At the DFT-PBEsol level, BaCaN12 in Pm (remark: doubtful: the cell and its end members may not have kept one structure) shows a ΔH_mix relative to BaN6 (P21/m) and CaN6 (P21/m) of 18.52 meV atom⁻¹.